Calculated properties

bulk solid LaCl3 (space group P63/m), etch reaction LaCl3(s) + 3 Hacnac(g) → La(acnac)3(g) + 3 HCl(g) (acnac = 4-iminopent-2-en-2-olate) by rev-vdW-DF2//r2SCAN+rVV10 (remark: only r2SCAN+rVV10 has a lab check's verdict) => net reaction energy per atom removed 3.52 eV
bulk solid ZnF2 (space group P42/mnm), etch reaction ZnF2(s) + 2 CH3CN(g) → ZnF2(CH3CN)2(g) by ωB97M-V//r2SCAN+rVV10 (remark: only r2SCAN+rVV10 has a lab check's verdict) => net reaction energy per atom removed 1.61 eV
cluster of 6 Sn atoms on the bare ZrN(100) surface, lowest form found, unreacted with the surface by PBEsol (remark: the same calculation in r2SCAN+rVV10 missed its lab check; the flat form isn't level) => E_b = [n E_adatom/slab − E_cluster/slab − (n − 1) E_slab]/n -0.10 eV, dissociation energy for loss of one atom as an isolated adatom -0.47 eV, energy cost of dividing into two surface-bound clusters with 4 and 2 atoms -0.62 eV, energy cost of dividing into two surface-bound clusters with 3 and 3 atoms -0.64 eV
fluorine-terminated m-HfO2(001) with a bridging F density of 7.6 nm⁻², F atom (bonded to C, and to Hf of the surface) of intact adsorbed CHF3, coverage 0.95 per nm² by r2SCAN on r2SCAN+rVV10 geometries (remark: one of several forms of this termination; the surface is metastable, as it has a lower form) => net Bader charge of the fluorine atom in the ground state -0.67 e, atoms-in-molecules (AIM) charge on F with the core vacancy present and its charge counted 0.04 e, core-hole-induced increase in the adsorbate's Bader electron count (overestimates CT) 0.09